Computed values

(103) YIrGe$_2$ surface in Immm, No. 71 by RPBE (remark: on (103), O next to Y, H to Ir) → final-state energy E$_{FS}$ for H$_2$O dissociation (adjacent fragments, RPBE) -1.21 eV
Mg3ZrCu8 in P3m1, (0001) surface by RPBE (remark: on the Mg side of (0001), next to Cu and Mg) → final-state energy E$_{FS}$ for H$_2$O dissociation (adjacent fragments, RPBE) -1.02 eV